Simulation summary

At the r²SCAN+DMFT at 600 K level, IrRu7O16 in Immm, no. 71 (remark: with mostly assumed scattering) shows a paramagnetic DMFT electronic thermal conductivity at 600 K of 20.1 W/(m·K).